Simulation summary

According to r2SCAN+SOC, Ga2TlAg3Se6 (No. 82) (remark: doubtful: it includes the strain energy of another functional's geometry) has an enthalpy of formation of -0.44 eV per atom.

According to HSE06, ZnLi2GeTe4 (No. 121) has an enthalpy of formation of -0.61 eV per atom.